First-principles data

At the r2SCAN+rVV10 level, tin(100)/niobium carbide (001) shows a work of separation of 1.10 J/m², a work of adhesion (at most twice the metal's surface energy) of 1.10 J/m², a contact angle of 31.0 degrees and a spacing of 2.66 Å.
According to r2SCAN+rVV10 with HSE06 band edges, a film of PtCoO2(0001) on indium monoselenide (0001) (P-6m2), fit 2 (remark: this method failed a lab check: a barrier's change between two metals on one substrate) has an electron barrier of 0.202 eV and a hole barrier of 0.900 eV.
According to HSE06 + SOC, the junction between gallium arsenide and GaP0.5625As0.4375 grown on GaAs(001) has an electron barrier from the first layer into the second of 0.254 eV, a hole barrier from the first layer into the second of 0.152 eV, a calculated first layer's gap of 1.30 eV and a calculated second layer's gap of 1.71 eV.
At the r2SCAN with HSE06 band edges level, a VSi/a-Al2O3 gate stack (remark: a learned potential made the glass; doubtful) shows a hole barrier of 4.13 eV.
At the r2SCAN+rVV10 level, I4/mcm SrS2(001) on Fm-3m NaBr(100), fit 2 shows a work of separation of 0.286 J/m², a shortest distance across of 2.96 Å and an interface dipole of 0.00213 eV.
According to r2SCAN+rVV10, lanthanum monoselenide (100) on beryllium sulfide (100) (remark: this method failed a lab check: work of separation) has a work of separation of 0.890 J/m².
At the r2SCAN+rVV10 level, ruthenium aluminide (100) on sodium lutetium sulfide (0001), fit 4 shows a shortest distance across of 2.33 Å and an interface dipole of 3.59 eV.
At the r2SCAN+rVV10 level, zinc telluride (100) on gallium telluride (20-1) shows a work of separation of 0.206 J/m², a shortest distance across of 2.85 Å and an interface dipole of 0.519 eV.
According to r2SCAN+rVV10, tin(100) on Zr5Te4(110) has a work of separation of 0.969 J/m², a shortest distance across of 3.07 Å and a contact potential of 0.420 eV.
According to r2SCAN+rVV10, thulium(0001) on aluminum(111) has a work of separation of 2.73 J/m², a shortest distance across of 2.84 Å and a contact potential of -0.680 eV.
At the r2SCAN+rVV10 with HSE06 band edges level, Fm-3m LaP(100) on Ia-3 Gd2O3(110) (remark: 4f levels left out) shows a valence offset (film less substrate) of 2.97 eV and a conduction offset (film less substrate) of -2.34 eV.
According to r2SCAN+rVV10, TaRuSb(100) on Ba2ZrO4(001), fit 2 has a work of separation of 1.44 J/m², a shortest distance across of 2.00 Å and an interface dipole of 1.96 eV.
At the r2SCAN+rVV10 level, Ca3AsN(110) on molybdenum diselenide (0001) shows a work of separation of 0.538 J/m², a shortest distance across of 3.05 Å and an interface dipole of -1.85 eV.
At the r2SCAN+rVV10 level, Pm-3n V3Sn(110) on I-42d CuInSe2(110) shows a shortest distance across of 2.39 Å and an interface dipole of -1.21 eV.
According to r2SCAN+rVV10, aluminum(110) on magnesium aluminate (110) (remark: this method failed a lab check: work of separation) has a work of separation of 1.48 J/m².
At the r2SCAN+rVV10 level, niobium gallium carbide (10-10) on copper(110), fit 2 shows a work of separation of 2.89 J/m², a shortest distance across of 1.96 Å and a contact potential of -0.355 eV.